When C18H22CoN4O16 [P-1, no. 2] is calculated with r2SCAN+rVV10, the electrons per atom (filled shells, C 2p) is 2.5, the band centre from the valence band top (filled shells, C 2p) is -6.41 eV, the electrons per atom (filled shells, O 2p) is 4.5 and the band centre from the valence band top (filled shells, O 2p) is -5.12 eV.
When Sc2PtAl3 [P63/mmc, no. 194] is calculated with DFT (r2SCAN), the log moment slope with log volume is 1.08 and the hydrostatic bulk modulus is 121 GPa.